{"formula": "BaAgBiS3", "sg": "P2_1/m", "xc": "PBEsol+D3(BJ)", "remark": "doubtful: it includes the strain energy of another functional's geometry", "formation energy [eV per atom]": -1.00}
{"formula": "RhAlCu6", "sg": "P4/mmm", "xc": "HSE06", "remark": "doubtful: it includes the strain energy of another functional's geometry", "formation energy [eV per atom]": -0.11}
{"formula": "TiRhCuPb", "sg": "F-43m", "xc": "LDA", "formation energy [eV per atom]": -0.18}
{"formula": "CrCoPt2", "sg": "P4/mmm", "xc": "r²SCAN", "formation energy [eV per atom]": -0.22}
{"formula": "Sn4GeSe5", "sg": "R-3m", "xc": "optB88-vdW", "formation energy [eV per atom]": -0.42}
{"formula": "Rb2Li2GeO4", "sg": "C2/m", "xc": "SCAN", "remark": "doubtful: it includes the strain energy of another functional's geometry", "formation energy [eV per atom]": -1.81}
{"formula": "ZnTl2SnP4", "sg": "I-42m", "xc": "HSE06", "formation energy [eV per atom]": -0.04}
{"formula": "Sr2CuGa3", "sg": "P-6m2", "xc": "r²SCAN", "formation energy [eV per atom]": -0.44}
{"formula": "LaSi3Ge2", "sg": "Imm2", "xc": "r²SCAN", "formation energy [eV per atom]": -0.15}
{"formula": "CsMgAgS2", "sg": "Cmme", "xc": "PET-OMAD-S+D3(BJ) (machine-learned potential)", "formation energy [eV per atom]": -1.11}
{"formula": "TaCoGe", "sg": "P4/nmm", "xc": "r²SCAN+rVV10", "formation energy [eV per atom]": -0.34}
{"formula": "Cu3In2AlO6", "sg": "C2/m", "xc": "r²SCAN", "formation energy [eV per atom]": -1.62}
{"formula": "NaO2F2", "sg": "C2/m", "xc": "HSE06", "formation energy [eV per atom]": -0.81}
{"formula": "Hg2Zn3S5", "sg": "R3m", "xc": "r²SCAN", "formation energy [eV per atom]": -0.65}
{"formula": "BaSrH3Br", "sg": "C2/m", "xc": "r²SCAN", "formation energy [eV per atom]": -1.17}
{"formula": "TiAg5", "sg": "P-62m", "xc": "PET-OMAD-S (machine-learned potential)", "formation energy [eV per atom]": 0.03}